DFT results

Q: What does DFT (r2SCAN) give for TlGdSe2 in #166?
A: The net moment is 0.00 μB per atom.

Task: estimate the r2SCAN+rVV10 result for TiTaCo2SiP in P-4m2.
Answer: net moment 0.00 μB per atom

Task: estimate the DFT (r2SCAN) result for La2Ni2Sn3Sb in #51.
Answer: net moment 0.00 μB per atom

Task: estimate the r2SCAN+rVV10 result for Zn2InNbN4 in #121.
Answer: net moment 0.00 μB per atom

Task: estimate the DFT (r2SCAN) result for Ca3GeSe2S2 in #9.
Answer: net moment 0.00 μB per atom

Task: estimate the r2SCAN+rVV10 result for Pt3CuAg5 in #63.
Answer: net moment 0.00 μB per atom

Task: estimate the DFT (r2SCAN) result for RuIr in P-6m2.
Answer: net moment 0.00 μB per atom

Q: What does r2SCAN+U give for Fe3Al2Si3O12 in #9 (remark: the magnetic order is undecided)?
A: The net moment is 0.00 μB per atom.

Q: What does r2SCAN+rVV10 give for Cs2K2Mg3F10 in #139?
A: The net moment is 0.00 μB per atom.

Task: estimate the hybrid DFT (HSE06) result for LiMgNiZn3 in C2.
Answer: net moment 0.00 μB per atom

Q: What does DFT (r2SCAN) give for W7Zn in Cmme?
A: The net moment is 0.00 μB per atom.

Q: What does DFT (r2SCAN) give for V4InB4 in #71?
A: The net moment is 0.00 μB per atom.